When CdCr2SnO6 (R3) is calculated with PBEsol, the formation enthalpy is -1.67 eV/atom.
We ran SevenNet-l3i5 (machine-learned potential) on Y<sub>4</sub>RuNi<sub>3</sub> (I4/mmm) and found that its formation enthalpy is -0.39 eV/atom.
When K2TeCl4I2 (I4/mmm) is calculated with HSE06 (remark: doubtful: it includes the strain energy of another functional's geometry), the formation enthalpy is -1.12 eV/atom.
When Zr2MnIr2NiAl2 (Fmm2) is calculated with MACE-MPA-0 (machine-learned potential), the formation enthalpy is -0.66 eV/atom.
When Sn<sub>2</sub>GeTeSe<sub>3</sub> (P1) (ordering with P1 symmetry, 42% of pairs unlike) is calculated with LDA (remark: doubtful: it includes the strain energy of another functional's geometry), the formation enthalpy is -0.20 eV/atom.
We ran r2SCAN on Mg<sub>3</sub>S<sub>2</sub>Te (P6<sub>3</sub>mc) and found that its formation enthalpy is -1.40 eV/atom.
When La<sub>2</sub>SnCl<sub>2</sub> (R-3m) is calculated with rVV10, the formation enthalpy is -1.72 eV/atom.
When ErAuAg<sub>4</sub> (F-43m) is calculated with r2SCAN (remark: not the ground state), the formation enthalpy is -0.19 eV/atom.
We ran r2SCAN on Ba3Sr3Pb2SbGe3 (C2) and found that its formation enthalpy is -0.74 eV/atom.
When In<sub>4</sub>N<sub>2</sub>PSb (Cm) is calculated with rev-vdW-DF2, the formation enthalpy is 0.29 eV/atom.
When BaRh<sub>2</sub>Sb<sub>2</sub> (I4/mmm) is calculated with rev-vdW-DF2 (remark: doubtful: it includes the strain energy of another functional's geometry), the formation enthalpy is -0.55 eV/atom.
When TiWV2C4 (C2/m) is calculated with r2SCAN+D3(BJ), the formation enthalpy is -0.57 eV/atom.
We ran LDA on VPt<sub>2</sub>Se<sub>3</sub>Te<sub>3</sub> (Cm) (remark: doubtful: it includes the strain energy of another functional's geometry) and found that its formation enthalpy is -0.28 eV/atom.
When KSnP (P6<sub>3</sub>mc) is calculated with LDA, the formation enthalpy is -0.40 eV/atom.
We ran rMS-RPBEl on HfNb<sub>3</sub>Co<sub>8</sub>Cu<sub>4</sub> (Pm-3m) (remark: doubtful: it includes the strain energy of another functional's geometry) and found that its formation enthalpy is -0.08 eV/atom.
We ran PBEsol on Pb<sub>2</sub>HgSnS<sub>4</sub> (Pmm2) and found that its formation enthalpy is -0.39 eV/atom.
When La<sub>2</sub>Ag<sub>3</sub>Al<sub>4</sub>Ge (P-4m2) is calculated with mBEEF (remark: doubtful: it includes the strain energy of another functional's geometry), the formation enthalpy is -0.50 eV/atom.
When HfAlGe (Cmcm) is calculated with LDA (remark: doubtful: it includes the strain energy of another functional's geometry), the formation enthalpy is -0.51 eV/atom.
We ran PBEsol on Cd<sub>3</sub>MnS<sub>2</sub>Se<sub>2</sub> (R-3m) and found that its formation enthalpy is -0.45 eV/atom.
We ran PBEsol on LiAg2Cl3 (Cmcm) (remark: doubtful: it relaxed to a cell whose proportions differ from the given one's by over 8%) and found that its formation enthalpy is -0.89 eV/atom.
We ran vdW-DF on Sr<sub>2</sub>CaGa<sub>2</sub>As<sub>4</sub> (C2/m) (remark: doubtful: it includes the strain energy of another functional's geometry) and found that its formation enthalpy is -0.91 eV/atom.
We ran optB88-vdW on TlCuSe (P4/nmm) (remark: doubtful: it relaxed to a cell whose proportions differ from the given one's by over 8%) and found that its formation enthalpy is -0.22 eV/atom. In the lab, it shows a formation enthalpy of -80.5 kJ/mol (298 K, EMF).
When FeGaSi<sub>2</sub> (Cmcm) is calculated with PBEsol, the formation enthalpy is -0.32 eV/atom.
We ran SevenNet-l3i5 (machine-learned potential) on TiSiO<sub>4</sub> (F-43m) and found that its formation enthalpy is -2.90 eV/atom.